Task: estimate the transition-state theory on rev-vdW-DF2//r2SCAN+rVV10 result for the reaction OH* + phenol → OPh* + H2O on methylated amorphous SiO2 (a model of SiOCH), with 2.8 Si-CH3 and 1.4 OH per nm² (1.45 nm² cell, gas at 10 Pa) (remark: this method missed its lab check on sticking probabilities; one patch of a glass that a learned potential made; the slab may have a lower form; with estimated vibrations).
Answer: base-10 logarithm of the per-site net rate in s⁻¹ at 150 °C, assuming no competing reactions -9.6, base-10 logarithm of the per-site net rate in s⁻¹ at 250 °C, assuming no competing reactions -8.1, base-10 logarithm of the per-site net rate in s⁻¹ at 350 °C, assuming no competing reactions -7.0 and base-10 logarithm of the per-site net rate in s⁻¹ at 450 °C, assuming no competing reactions -6.3

Task: estimate the transition-state theory on r2SCAN+rVV10 result for the reaction Mo(cht)(CO)3 → Mo(cht)(CO)3* (between the inhibitors; Mo(cht)(CO)3 = tricarbonyl(cycloheptatriene)molybdenum) at a full inhibitor layer of (dimethylamino)trimethylsilane (bound by SiMe3(NMe2) → SiC5H14N* + ½ H2; 2.0 per nm²) on clean Mo(110) (cell footprint 1.54 nm², gas pressure set to 10 Pa) (remark: not checked against measurements; from a constrained structure, not a true saddle; the inhibitors move aside, over an unknown barrier; the top may be a constrained point on the way into the layer; with estimated vibrations).
Answer: base-10 logarithm of the per-site net rate in s⁻¹ at 150 °C, assuming no competing reactions 0.0, base-10 logarithm of the per-site net rate in s⁻¹ at 250 °C, assuming no competing reactions -0.8 and base-10 logarithm of the per-site net rate in s⁻¹ at 350 °C, assuming no competing reactions -1.3

Q: What does transition-state theory on HSE06-D3(BJ)//r2SCAN+rVV10 give for the reaction N-H* + Hf(NMe2)4 → N-Hf(NMe2)3* + HNMe2 (Hf(NMe2)4 = tetrakis(dimethylamido)hafnium) at a full inhibitor layer of 2,2,6,6-tetramethyl-3,5-heptanedione (enol) (bound by Hthd + NH2* → C11H19O2* + NH3; 1.7 per nm²), less one molecule per cell, on amorphous Si3N4, surface groups: 4.3 NH2/nm² + 4.3 NH/nm² (cell footprint 1.16 nm², gas pressure set to 10 Pa) (remark: not checked against measurements; its edge-sharing tetrahedra may be unusually reactive; one patch of a glass that a learned potential made; the reference layer relaxed to a lower form; the slab has a lower form; with estimated vibrations)?
A: The base-10 logarithm of the per-site net rate in s⁻¹ at 150 °C, assuming no competing reactions is -8.4, the base-10 logarithm of the per-site net rate in s⁻¹ at 250 °C, assuming no competing reactions is -8.3 and the base-10 logarithm of the per-site net rate in s⁻¹ at 350 °C, assuming no competing reactions is -8.2.

Q: What does transition-state theory on rev-vdW-DF2//r2SCAN+rVV10 give for the reaction MoCl5 → MoCl4* + Cl* at a full inhibitor layer of aniline (bound by aniline → C6H6N* + H*; 1.7 per nm²), less one molecule per cell, on bare a-HfO2 (cell footprint 1.19 nm², gas pressure set to 10 Pa) (remark: not checked against measurements; its electronic state is in doubt; one patch of a glass that a learned potential made; the product can fall back, so it assumes a further step that takes 1 s; the reference layer relaxed to a lower form; with estimated vibrations)?
A: The base-10 logarithm of the per-site net rate in s⁻¹ at 250 °C, assuming no competing reactions is 0.6, the base-10 logarithm of the per-site net rate in s⁻¹ at 400 °C, assuming no competing reactions is 0.5 and the base-10 logarithm of the per-site net rate in s⁻¹ at 550 °C, assuming no competing reactions is 0.4.

Task: estimate the transition-state theory on rev-vdW-DF2//r2SCAN+rVV10 result for the reaction [C4H9S]* + MoOF4 → F* + [C4H9S]MoOF3* at a full inhibitor layer of butanethiol (bound by BuSH → C4H9S* + ½ H2; 5.6 per nm²) on bare TiN(100) slab (cell footprint 1.78 nm², gas pressure set to 10 Pa) (remark: not checked against measurements; from a constrained structure, not a true saddle; in the adsorbed product the ligand only bridges to the surface; its electronic state is in doubt; other bonds change too; the adsorbed precursor is ionized, so this holds only at about one per cell; the product can fall back, so it assumes a further step that takes 1 s; the reference layer relaxed to a lower form; the top may be a constrained point on the way into the layer; with estimated vibrations).
Answer: base-10 logarithm of the per-site net rate in s⁻¹ at 250 °C, assuming no competing reactions -10.2, base-10 logarithm of the per-site net rate in s⁻¹ at 400 °C, assuming no competing reactions -10.6 and base-10 logarithm of the per-site net rate in s⁻¹ at 550 °C, assuming no competing reactions -11.2

Task: estimate the transition-state theory on optB88-vdW//r2SCAN+rVV10 result for the reaction C4H11OSi* + H* → C4H12OSi at a full inhibitor layer of butylsilane (bound by SiH3(nBu) + H* → SiC4H11* + H2; 2.7 per nm²) on amorphous Al2O3 with 7.2 OH per nm² (1.11 nm² cell) (remark: r2SCAN+rVV10 missed its lab check on layers' densities and losses; one patch of a glass that a learned potential made; the loss may only thin the layer; the reference surface relaxed to a lower form; the slab has a lower form).
Answer: base-10 logarithm of the per-site net rate in s⁻¹ at 150 °C, assuming no competing reactions -1.5, base-10 logarithm of the per-site net rate in s⁻¹ at 250 °C, assuming no competing reactions 2.5, base-10 logarithm of the per-site net rate in s⁻¹ at 350 °C, assuming no competing reactions 5.1 and base-10 logarithm of the per-site net rate in s⁻¹ at 450 °C, assuming no competing reactions 7.0

Task: estimate the transition-state theory on optB88-vdW//r2SCAN+rVV10 result for the reaction Ru(tmm)(CO)3 → Ru(tmm)(CO)2* + CO* (Ru(tmm)(CO)3 = tricarbonyl(trimethylenemethane)ruthenium) at a full inhibitor layer of acetic acid (bound by AcOH → C2H3O2* + ½ H2; 7.6 per nm²) on clean Ru(0001) (cell footprint 1.57 nm², gas pressure set to 10 Pa) (remark: not checked against measurements; a surface atom is drawn up, over an unknown barrier; from a constrained structure, not a true saddle; its electronic state is in doubt; other bonds change too; the final products' energy is unknown; with estimated vibrations).
Answer: base-10 logarithm of the per-site net rate in s⁻¹ at 150 °C, assuming no competing reactions -65.4, base-10 logarithm of the per-site net rate in s⁻¹ at 250 °C, assuming no competing reactions -53.2 and base-10 logarithm of the per-site net rate in s⁻¹ at 350 °C, assuming no competing reactions -44.8

Task: estimate the transition-state theory on rev-vdW-DF2//r2SCAN+rVV10 result for the reaction Hf(NMe2)4 → C8H23HfN4* + H* (by C-H scission; Hf(NMe2)4 = tetrakis(dimethylamido)hafnium) at a full inhibitor layer of aniline (bound by aniline → C6H6N* + ½ H2; 2.0 per nm²), less one molecule per cell, on clean W(110) (cell footprint 1.48 nm², gas pressure set to 10 Pa) (remark: not checked against measurements; an unconfirmed saddle; with estimated vibrations).
Answer: base-10 logarithm of the per-site net rate in s⁻¹ at 150 °C, assuming no competing reactions 4.1, base-10 logarithm of the per-site net rate in s⁻¹ at 250 °C, assuming no competing reactions 4.1 and base-10 logarithm of the per-site net rate in s⁻¹ at 350 °C, assuming no competing reactions 4.0